Relaxed structures from a DFT study of interstitial Na at the Zn core of the 30° Shockley partial in ZnTe (F-43m)

They can include metastable forms and reference structures, such as a clean host or a free molecule. Learned potentials proposed many of the starting structures, and made any amorphous part.

The defect in the dipole's cell (NaTe288Zn288, charge -1), relaxed in r2SCAN:
577
Lattice="23.1802 -21.2111 1.0321 21.8721 21.2111 -1.1864 0 0 17.2967" pbc="T T T"
Te 11.88 10.113 -0.568
Zn 29.397 11.071 -0.53
Te 29.393 13.695 -0.487
Te 16.93 6.583 -0.394
Te 24.459 6.617 -0.363
Zn 19.425 7.47 -0.359
Zn 26.941 7.519 -0.43
Te 19.414 10.124 -0.38
Te 26.913 10.157 -0.436
Zn 14.391 10.98 -0.446
Zn 21.911 11.017 -0.378
Te 14.424 13.643 -0.423
Zn 24.424 14.568 -0.378
Zn 24.525 3.973 -0.286
Te 21.925 13.665 -0.344
Zn 16.933 14.529 -0.347
Te 24.465 17.21 -0.298
Zn 19.515 18.089 -0.237
Zn 22.227 0.437 -0.091
Zn 29.67 0.453 -0.097
Zn 14.734 0.342 -0.005
Zn 19.897 -3.098 0.102
Zn 27.424 -3.094 0.129
Te 17.426 -3.986 0.17
Te 32.608 -3.864 0.234
Te 15.01 -7.518 0.36
Zn 32.571 -6.547 0.36
Zn 12.475 -3.082 0.356
Zn 10.02 -6.63 0.595
Te 10.003 -4.024 0.648
Zn 35.175 -3.095 0.703
Zn 33.238 0.718 0.661
Te 40.182 -4.028 0.785
Zn 5.095 -3.087 0.819
Te 42.858 -0.466 0.936
Te 5.185 -0.439 0.939
Zn 40.4 0.443 1.01
Zn 2.741 0.46 1.044
Te 35.523 -0.497 1.179
Te 40.555 3.092 1.207
Zn 5.519 3.976 1.285
Zn 35.646 4.079 1.365
Te 35.68 6.7 1.421
Zn 8.11 7.47 1.484
Te 10.689 2.973 1.567
Te 33.193 3.226 1.581
Zn 30.663 7.589 1.596
Te 30.652 10.21 1.62
Zn 13.171 3.897 1.715
Te 13.153 6.572 1.669
Te 28.201 6.642 1.724
Te 15.654 10.111 1.727
Zn 25.66 11.042 1.732
Zn 28.158 14.586 1.689
Zn 28.265 4.001 1.758
Te 20.702 6.606 1.811
Zn 15.655 7.449 1.755
Zn 23.19 7.497 1.794
Te 23.168 10.142 1.78
Zn 18.156 10.996 1.78
Te 18.181 13.651 1.814
Te 25.664 13.681 1.771
Zn 20.685 14.546 1.827
Te 18.284 3.07 1.868
Te 25.798 3.091 1.876
Zn 20.765 3.957 1.885
Te 20.74 17.195 1.914
Zn 23.245 18.106 1.881
Te 31.107 -0.364 2.001
Zn 11.17 0.299 1.982
Zn 25.956 0.45 2.046
Te 23.494 -0.452 2.085
Zn 18.495 0.428 2.085
Zn 23.656 -3.096 2.249
Te 16.049 -0.474 2.163
Te 26.157 -18.101 2.297
Zn 21.182 -17.215 2.332
Te 21.174 -3.98 2.271
Te 28.75 -3.95 2.306
Zn 16.167 -3.108 2.336
Zn 31.236 -2.997 2.308
Te 21.255 -14.567 2.404
Te 28.757 -14.573 2.409
Zn 23.76 -13.68 2.382
Te 23.781 -11.028 2.4
Zn 18.783 -10.143 2.441
Zn 26.286 -10.149 2.416
Te 18.753 -7.505 2.415
Te 26.279 -7.492 2.374
Zn 21.24 -6.623 2.362
Zn 28.784 -6.612 2.418
Zn 16.301 -13.655 2.493
Te 31.305 -11.064 2.503
Te 16.293 -11.025 2.523
Te 33.826 -7.496 2.543
Zn 13.758 -6.649 2.537
Te 13.717 -4.032 2.487
Zn 33.81 -10.179 2.603
Zn 11.283 -10.145 2.686
Te 11.27 -7.526 2.731
Zn 36.354 -6.684 2.769
Te 36.417 -4.028 2.865
Zn 8.81 -3.1 2.854
Te 6.308 -3.996 2.955
Zn 38.943 -3.133 2.954
Te 8.862 -0.475 3.09
Zn 6.443 0.483 3.094
Zn 44.091 0.452 3.112
Te 39.182 -0.479 3.182
Te 1.496 -0.45 3.197
Zn 36.754 0.485 3.286
Zn 39.353 4.006 3.388
Te 6.779 3.112 3.451
Te 36.862 3.122 3.5
Zn 9.368 3.921 3.641
Zn 34.427 7.573 3.594
Zn 31.924 4.119 3.696
Te 9.354 6.592 3.67
Te 31.925 6.734 3.744
Zn 11.875 7.441 3.812
Te 11.883 10.124 3.755
Zn 29.394 11.078 3.792
Te 29.393 13.701 3.838
Te 14.507 3.049 3.932
Te 29.507 3.131 3.943
Te 16.935 6.592 3.934
Zn 26.935 7.527 3.882
Te 19.417 10.126 3.946
Te 26.912 10.163 3.885
Zn 14.394 10.984 3.883
Zn 21.914 11.018 3.946
Te 14.426 13.647 3.905
Zn 24.427 14.568 3.945
Zn 16.994 3.937 4.013
Zn 24.521 3.981 4.019
Te 24.455 6.623 3.957
Zn 19.43 7.475 3.968
Te 21.928 13.665 3.981
Zn 16.936 14.526 3.98
Te 24.468 17.21 4.025
Zn 29.715 0.497 4.065
Te 22.049 3.082 4.06
Zn 19.515 18.086 4.09
Te 27.258 -0.438 4.212
Zn 22.226 0.441 4.224
Te 12.354 -0.5 4.309
Te 19.768 -0.457 4.258
Zn 14.786 0.422 4.314
Te 24.946 -3.969 4.426
Zn 19.905 -3.099 4.424
Zn 27.439 -3.084 4.43
Te 22.409 -18.108 4.486
Zn 24.927 -17.214 4.468
Te 25.002 -14.56 4.541
Te 22.508 -7.499 4.528
Zn 25.003 -6.62 4.522
Te 17.436 -3.993 4.497
Te 17.527 -14.564 4.642
Zn 20.023 -13.676 4.575
Zn 27.521 -13.691 4.573
Te 20.031 -11.031 4.597
Te 27.544 -11.028 4.584
Zn 22.527 -10.147 4.561
Te 30.066 -7.49 4.598
Zn 17.494 -6.628 4.58
Te 32.585 -3.89 4.551
Zn 12.458 -3.109 4.638
Zn 15.039 -10.152 4.697
Zn 30.061 -10.168 4.656
Te 15.015 -7.526 4.688
Zn 32.571 -6.579 4.676
Te 12.541 -11.015 4.832
Zn 10.024 -6.645 4.915
Te 10.005 -4.032 4.987
Zn 35.122 -3.146 5.003
Te 40.18 -4.03 5.108
Zn 5.099 -3.089 5.138
Te 5.196 -0.441 5.249
Te 42.859 -0.469 5.274
Te 35.389 -0.466 5.38
Zn 10.048 0.302 5.41
Zn 40.405 0.445 5.35
Zn 2.751 0.461 5.365
Te 40.562 3.093 5.538
Zn 5.536 3.971 5.626
Zn 35.702 4.087 5.676
Te 35.678 6.702 5.742
Zn 33.184 0.748 5.824
Te 10.588 2.967 5.809
Zn 8.119 7.451 5.842
Te 33.182 3.301 5.887
Zn 30.658 7.596 5.908
Te 30.651 10.214 5.941
Zn 13.136 3.817 6.049
Te 13.129 6.521 5.994
Te 28.192 6.662 6.045
Zn 28.15 14.581 6.018
Zn 28.226 4.03 6.074
Te 20.704 6.606 6.135
Zn 15.63 7.425 6.083
Zn 23.191 7.497 6.118
Te 15.646 10.095 6.053
Te 23.168 10.14 6.105
Zn 18.15 10.986 6.107
Zn 25.658 11.037 6.057
Te 18.181 13.643 6.139
Te 25.659 13.674 6.096
Te 18.291 3.069 6.196
Te 25.779 3.095 6.193
Zn 20.769 3.959 6.208
Zn 20.685 14.541 6.153
Te 20.744 17.191 6.238
Zn 23.251 18.104 6.206
Te 30.967 -0.438 6.323
Zn 25.955 0.455 6.334
Te 23.494 -0.451 6.397
Zn 18.496 0.426 6.399
Te 16.051 -0.467 6.478
Te 26.168 -18.101 6.623
Te 21.176 -3.979 6.596
Te 28.738 -3.96 6.629
Zn 16.155 -3.107 6.646
Zn 23.657 -3.095 6.568
Zn 21.19 -17.213 6.661
Te 21.255 -14.566 6.729
Te 28.763 -14.577 6.74
Zn 23.76 -13.679 6.706
Te 23.779 -11.027 6.724
Zn 26.284 -10.151 6.738
Te 18.755 -7.505 6.741
Te 26.275 -7.494 6.696
Zn 21.242 -6.623 6.686
Zn 28.78 -6.626 6.738
Zn 31.25 -3.108 6.663
Zn 16.308 -13.656 6.816
Te 31.307 -11.075 6.837
Te 16.293 -11.027 6.849
Zn 18.784 -10.144 6.765
Te 13.702 -4.016 6.802
Zn 33.81 -10.185 6.929
Te 33.826 -7.502 6.867
Zn 13.755 -6.632 6.85
Zn 11.284 -10.141 7.01
Te 11.27 -7.522 7.058
Zn 36.348 -6.672 7.087
Te 36.399 -4.003 7.176
Zn 8.773 -3.063 7.159
Te 6.292 -4.007 7.281
Zn 38.938 -3.135 7.269
Zn 6.485 0.394 7.417
Zn 44.102 0.45 7.441
Te 1.508 -0.452 7.521
Te 8.878 -0.508 7.549
Te 39.1 -0.473 7.483
Zn 36.662 0.484 7.557
Zn 39.352 4.002 7.712
Te 6.766 3.058 7.788
Te 36.845 3.112 7.825
Zn 34.432 7.573 7.925
Zn 9.356 3.789 7.987
Te 9.364 6.511 8.012
Zn 31.888 4.15 8.051
Te 31.918 6.751 8.063
Zn 11.864 7.427 8.13
Te 11.88 10.113 8.076
Zn 29.394 11.074 8.119
Zn 26.93 7.529 8.216
Te 26.911 10.163 8.212
Zn 14.389 10.987 8.201
Te 14.419 13.656 8.222
Te 29.393 13.696 8.162
Zn 29.592 0.558 8.35
Te 14.492 3.009 8.26
Te 29.474 3.166 8.261
Zn 16.969 3.922 8.329
Zn 24.512 3.981 8.347
Te 16.932 6.581 8.255
Te 24.453 6.622 8.283
Zn 19.427 7.468 8.291
Te 19.416 10.121 8.27
Zn 21.914 11.014 8.272
Te 21.929 13.662 8.307
Zn 16.934 14.53 8.299
Zn 24.427 14.564 8.272
Te 22.043 3.08 8.384
Te 24.469 17.207 8.352
Zn 19.511 18.089 8.407
Te 12.339 -0.554 8.507
Te 27.2 -0.451 8.529
Zn 22.215 0.438 8.539
Te 19.757 -0.457 8.58
Zn 14.735 0.342 8.644
Zn 19.897 -3.099 8.745
Te 22.413 -18.11 8.812
Zn 24.929 -17.215 8.79
Zn 25 -6.628 8.848
Te 17.425 -3.987 8.816
Te 24.935 -3.976 8.75
Zn 27.427 -3.101 8.756
Te 24.999 -14.562 8.865
Zn 20.018 -13.68 8.9
Zn 27.515 -13.689 8.895
Te 20.027 -11.036 8.922
Te 27.54 -11.027 8.907
Zn 22.525 -10.152 8.887
Te 22.504 -7.504 8.853
Te 30.059 -7.491 8.922
Zn 17.488 -6.623 8.903
Te 32.587 -3.917 8.893
Te 17.519 -14.57 8.968
Zn 30.055 -10.165 8.976
Zn 15.037 -10.147 9.02
Te 15.009 -7.52 9.007
Zn 32.569 -6.61 9.003
Zn 12.476 -3.083 9.006
Te 12.54 -11.016 9.155
Zn 10.02 -6.631 9.245
Te 10.004 -4.025 9.298
Zn 35.125 -3.133 9.331
Te 40.174 -4.024 9.424
Zn 5.098 -3.087 9.468
Te 42.826 -0.463 9.58
Te 5.192 -0.44 9.59
Te 35.326 -0.451 9.72
Zn 40.362 0.448 9.654
Zn 2.75 0.46 9.697
Te 40.549 3.092 9.862
Zn 5.522 3.975 9.935
Zn 33.079 0.772 9.989
Zn 35.683 4.072 10.012
Te 35.667 6.69 10.072
Zn 8.111 7.467 10.132
Te 10.69 2.973 10.215
Te 33.15 3.307 10.207
Te 13.154 6.573 10.318
Zn 30.657 7.587 10.253
Te 30.65 10.206 10.267
Zn 28.159 14.585 10.34
Zn 13.173 3.898 10.364
Zn 28.212 4.025 10.444
Te 28.189 6.655 10.374
Zn 15.656 7.45 10.403
Zn 23.191 7.494 10.448
Te 15.654 10.114 10.372
Te 23.169 10.139 10.432
Zn 18.157 10.997 10.428
Zn 25.66 11.039 10.387
Te 25.665 13.678 10.422
Te 18.286 3.068 10.518
Te 25.766 3.092 10.519
Zn 20.767 3.955 10.537
Te 20.703 6.603 10.462
Te 18.181 13.653 10.459
Zn 20.686 14.546 10.474
Zn 23.245 18.105 10.527
Te 30.86 -0.441 10.58
Zn 11.172 0.3 10.632
Te 20.739 17.195 10.556
Te 23.468 -0.459 10.716
Zn 18.497 0.426 10.734
Zn 25.917 0.455 10.67
Te 16.05 -0.475 10.812
Te 26.161 -18.102 10.948
Te 21.167 -3.985 10.917
Zn 23.647 -3.102 10.895
Zn 21.183 -17.215 10.983
Zn 23.757 -13.685 11.032
Te 23.776 -11.033 11.05
Te 26.268 -7.503 11.024
Zn 21.235 -6.629 11.009
Te 28.704 -3.977 10.965
Zn 31.201 -3.161 10.976
Zn 16.167 -3.11 10.984
Te 21.25 -14.569 11.054
Te 28.758 -14.574 11.057
Zn 16.297 -13.662 11.144
Zn 26.281 -10.16 11.064
Zn 18.778 -10.149 11.089
Te 18.748 -7.511 11.062
Zn 28.774 -6.646 11.07
Te 13.717 -4.035 11.135
Te 31.306 -11.066 11.15
Te 16.285 -11.031 11.171
Te 33.834 -7.509 11.191
Zn 13.757 -6.652 11.185
Zn 11.283 -10.15 11.338
Zn 33.815 -10.196 11.254
Te 11.269 -7.531 11.379
Zn 36.354 -6.663 11.412
Te 36.4 -3.99 11.504
Zn 8.812 -3.101 11.504
Te 6.31 -3.997 11.605
Zn 38.94 -3.125 11.59
Te 8.866 -0.476 11.74
Zn 6.447 0.482 11.745
Zn 44.084 0.451 11.748
Te 39.087 -0.466 11.794
Te 1.49 -0.45 11.839
Zn 36.641 0.483 11.974
Zn 39.326 4 12.037
Te 6.781 3.111 12.101
Te 36.823 3.12 12.165
Zn 9.37 3.92 12.29
Te 9.355 6.592 12.319
Zn 34.422 7.559 12.265
Zn 31.884 4.109 12.448
Te 31.915 6.722 12.392
Te 11.885 10.124 12.408
Zn 29.395 11.074 12.445
Zn 11.876 7.439 12.462
Te 26.912 10.157 12.539
Zn 14.394 10.99 12.525
Te 14.425 13.656 12.543
Te 29.393 13.697 12.487
Te 14.509 3.048 12.581
Te 29.465 3.12 12.59
Te 16.936 6.591 12.582
Te 24.456 6.617 12.611
Zn 19.431 7.474 12.618
Zn 26.936 7.52 12.554
Te 19.416 10.126 12.594
Zn 21.913 11.018 12.597
Te 21.927 13.665 12.63
Zn 16.937 14.536 12.623
Zn 24.425 14.567 12.595
Te 22.049 3.078 12.714
Zn 16.996 3.936 12.663
Zn 24.521 3.975 12.69
Te 24.466 17.21 12.672
Zn 19.511 18.091 12.729
Na 32.878 -0.837 12.755
Te 27.153 -0.465 12.845
Zn 29.572 0.494 12.785
Te 19.769 -0.46 12.908
Zn 22.228 0.436 12.879
Te 12.357 -0.501 12.959
Zn 14.79 0.421 12.963
Te 22.407 -18.11 13.134
Zn 24.926 -17.215 13.116
Te 17.434 -3.997 13.146
Te 24.919 -3.986 13.077
Zn 19.902 -3.102 13.073
Zn 27.407 -3.106 13.111
Te 25 -14.563 13.19
Zn 20.011 -13.683 13.224
Zn 27.521 -13.695 13.222
Te 20.022 -11.038 13.246
Te 27.542 -11.032 13.233
Zn 22.519 -10.157 13.211
Te 22.495 -7.51 13.177
Zn 17.49 -6.632 13.229
Zn 24.99 -6.636 13.176
Te 32.608 -3.912 13.228
Te 17.512 -14.57 13.293
Zn 15.034 -10.159 13.349
Zn 30.061 -10.179 13.307
Te 15.012 -7.533 13.337
Te 30.06 -7.498 13.253
Zn 32.577 -6.648 13.333
Zn 12.459 -3.11 13.287
Te 12.537 -11.027 13.482
Zn 10.024 -6.647 13.564
Te 10.006 -4.034 13.636
Te 40.176 -4.021 13.745
Zn 35.236 -3.067 13.711
Zn 5.097 -3.089 13.786
Te 42.836 -0.463 13.897
Te 5.193 -0.441 13.895
Zn 40.375 0.449 13.961
Zn 2.747 0.461 14.008
Te 35.397 -0.411 14.147
Zn 10.05 0.301 14.06
Te 40.543 3.094 14.181
Zn 5.535 3.971 14.275
Zn 35.607 4.053 14.362
Te 35.666 6.679 14.404
Te 10.588 2.966 14.458
Te 33.144 3.197 14.527
Zn 8.119 7.451 14.491
Te 13.129 6.521 14.644
Zn 30.662 7.584 14.577
Te 30.652 10.206 14.589
Zn 13.137 3.817 14.698
Te 28.2 6.634 14.702
Zn 15.63 7.427 14.729
Te 15.645 10.098 14.696
Zn 25.658 11.036 14.71
Te 25.658 13.674 14.745
Zn 28.149 14.579 14.667
Te 18.293 3.068 14.847
Zn 28.255 3.991 14.797
Te 20.705 6.604 14.786
Zn 23.193 7.494 14.774
Te 23.167 10.138 14.755
Zn 18.148 10.99 14.753
Te 18.177 13.648 14.784
Zn 20.682 14.546 14.798
Te 30.806 -0.448 14.944
Te 25.788 3.086 14.856
Zn 20.773 3.956 14.864
Te 20.738 17.196 14.881
Zn 23.245 18.106 14.851
Zn 25.95 0.447 15.027
Te 16.055 -0.468 15.128
Te 23.487 -0.457 15.057
Zn 18.502 0.425 15.053
Te 21.168 -3.984 15.247
Zn 23.649 -3.101 15.228
Te 26.167 -18.102 15.27
Zn 21.174 -17.217 15.304
Te 26.263 -7.508 15.346
Zn 21.235 -6.628 15.337
Te 28.71 -3.988 15.286
Zn 16.156 -3.108 15.295
Zn 31.2 -3.076 15.32
Te 21.248 -14.57 15.376
Te 28.762 -14.577 15.389
Zn 23.754 -13.686 15.354
Te 23.773 -11.035 15.372
Zn 26.278 -10.162 15.388
Zn 18.777 -10.15 15.416
Te 18.749 -7.511 15.391
Zn 28.765 -6.641 15.4
Zn 16.288 -13.667 15.473
Te 31.307 -11.075 15.488
Te 16.287 -11.035 15.499
Te 33.831 -7.499 15.533
Zn 13.755 -6.634 15.5
Te 13.703 -4.017 15.451
Zn 33.809 -10.185 15.583
Zn 33.151 0.736 15.609
Zn 11.283 -10.145 15.662
Te 11.269 -7.525 15.706
Zn 36.36 -6.681 15.737
Zn 8.771 -3.064 15.807
Te 6.29 -4.008 15.928
Te 36.435 -4.024 15.851
Zn 38.959 -3.126 15.925
Te 39.171 -0.475 16.125
Zn 6.482 0.394 16.064
Zn 44.09 0.451 16.071
Te 8.875 -0.509 16.196
Te 1.499 -0.449 16.161
Zn 36.736 0.446 16.353
Te 6.765 3.058 16.437
Zn 39.318 3.995 16.363
Te 36.831 3.102 16.485
Zn 9.355 3.789 16.635
Zn 34.421 7.574 16.58
Zn 31.99 4.131 16.73
Te 9.363 6.511 16.661
Te 31.92 6.744 16.72
Zn 11.862 7.428 16.779
Te 14.492 3.009 16.908
Te 29.548 3.102 16.926
Te 22.052 3.079 17.039
Zn 16.968 3.923 16.977
Te 12.339 -0.553 17.154
Te 19.764 -0.456 17.235
Te 27.21 -0.452 17.205
Zn 24.924 -17.215 17.435
Te 24.933 -3.981 17.402
Te 22.407 -18.11 17.453
Te 24.999 -14.561 17.512
Zn 20.014 -13.683 17.548
Zn 27.515 -13.686 17.543
Zn 22.522 -10.154 17.536
Te 22.501 -7.507 17.502
Zn 24.996 -6.63 17.5
Te 17.519 -14.573 17.616
Te 20.026 -11.038 17.571
Te 27.543 -11.024 17.556
Zn 30.058 -10.153 17.627
Te 30.069 -7.48 17.573
Zn 17.489 -6.622 17.553
Zn 15.037 -10.145 17.67
Te 12.543 -11.013 17.804
